Calculated properties

compound; symmetry; theory; density of states within about 0.2 eV of the Fermi level [states/eV per atom]; mean Fermi velocity [10⁵ m/s]
AlRu2Ta; P4/mmm; PBE; 0.219; 4.826